DFT results

PBEsol run on Au₃Pt (space group Pmmm) finished: DOS within ~0.2 eV of E_F = 0.386 states/eV per atom, mean carrier speed at the Fermi energy = 7.485 10⁵ m/s, Drude plasma energy ħω_p averaged over directions = 6.554 eV, orientation-averaged ρλ product = 10.59 10⁻¹⁶ Ω m²
r2SCAN run on Cd5ZnSe6 (space group P3m1) finished: softest optical mode frequency at q = 0 (negative if unstable) = 21.59 cm^-1, direction-averaged lattice contribution to the thermal conductivity at 300 K = 4.703 W/m·K, phonon thermal conductivity κ_ph in the plane normal to c at 300 K = 4.691 W/m·K, mean phonon thermal conductivity κ_ph at 300 K, excluding phonon-isotope scattering = 4.791 W/m·K